DFT results

| Formula | Case | Method | Remark | Result |
|---|---|---|---|---|
| reaction Mo(CH3NCH2)(N(CH3)2)* → Mo(N(CH3)2)* + CH3NCH2* on Si-terminated hexagonal MoSi2(10-11) | - | optB88-vdW//rev-vdW-DF2 | this method puts whole depositions too far uphill | reaction energy with each species adsorbed separately -0.38 eV |
| the reaction SiH2SiH2* → 2 SiH2* on Si-terminated TiSi(210) (axes b < c < a) | - | rev-vdW-DF2 | not checked against measurements | reaction energy with each species adsorbed separately 0.38 eV |
| the reaction CH2CHCHC* → CHCHCHC* + H* on Si-terminated CoSi2(111) | - | rev-vdW-DF2 | not checked against measurements | reaction energy with each species adsorbed separately -0.10 eV |
| CH₂C(C)NCHC* + O* -> CHC(C)NCHC* + OH* on Ni (111) | - | optB88-vdW//rev-vdW-DF2 | not checked against measurements | reaction energy with each species adsorbed separately 0.31 eV |
| Si(100)-(2×1) passivated with one F per dimer atom (two per dimer) | etch step (*Ge)2SiF2 + F(g) → (*Ge)SiF3 + *Ge• (F• breaking the Si-Ge back bond, from the Si side; once the site has reacted with 1 F2; Ge in place of two of the site's Si neighbours), in-plane supercell area: 1.18 nm2 | RPBE//r2SCAN+rVV10 | not checked against measurements; the path was followed in a higher electronic state | reaction energy ΔEr from the isolated reactants to the product -3.95 eV |
| Langmuir–Hinshelwood reaction between Al(N(CH₃)₂)2* and RhCl(CO)₂* yielding Al(N(CH₃)₂)2Cl* and Rh(CO)₂* on the Al/Rh-terminated RhAl(110) slab | - | rev-vdW-DF2 | this method puts whole depositions too far uphill | reaction energy with each species adsorbed separately -0.91 eV |
| the reaction Ru(acac)2(CO)2* + H* → Ru(acac)(CO)2* + Hacac* on Ru/Si-terminated CsCl-type RuSi(110) | Hacac: acetylacetone (enol), acac: acetylacetonate | RPBE//rev-vdW-DF2 | this method puts whole depositions too far uphill | reaction energy with each species adsorbed separately -0.83 eV |
| clean GaN(11-20) | reaction Si (adatom) + Ga (top layer) → Si (top layer) + Ga (adatom) (an adatom's exchange into the top layer), 1.14 nm² cell | rev-vdW-DF2//r2SCAN+rVV10 | not checked against measurements | ΔrE -2.11 eV |